Calculated properties

## Ti2N (P42/mnm), P migration by the interstitial mechanism, at rest P takes a site of N and pushes that atom out
RPBE on rescaled r²SCAN geometries results
remark: not checked against measurements; the lowest interstitial has a host atom off its site, which may take a high barrier to reach; in the undisturbed crystal it would dissolve less, bind to vacancies more strongly and perhaps move faster; a lower path may have been missed; reaching this path from the most stable site may cost more
migration energy for three-dimensional diffusion excluding zero-point energy: 2.58 eV
Em for 3D diffusion (incl. r2SCAN ZPE): 2.57 eV